Calculated properties

LAK on r2SCAN geometries run on amorphous InGaZnO4, Ga atom (neighbours O at 1.82, 1.83, 1.98, 1.98 and 2.15 Å; nearest metal In at 3.03 Å; 2.52 Å from the defect) at interstitial H (charge +1; as a hydroxyl; nearest metals Ga at 2.5 Å, In at 2.7 Å, In at 2.8 Å, Ga at 3.1 Å and In at 3.1 Å) (remark: such values missed their lab check; a learned potential made the glass) finished: quadrupole coupling C_Q of ⁷¹Ga = -24.3 MHz, field-gradient asymmetry η = 0.14